According to MACE-MPA-0 (machine-learned potential), Ti2Mn2Ru [R-3m, rhombohedral] (remark: doubtful: it relaxed to a cell whose proportions differ from the given one's by over 8%) has a second-order elastic constant C44 of 19.13 GPa, a Poisson's ratio νH in the Hill approximation of 0.385, a speed of sound (longitudinal, polycrystalline) of 5.429 km s⁻¹, a shear sound speed (polycrystalline) of 2.350 km s⁻¹ and a Debye temperature ΘD from the average sound velocity of 333.4 K.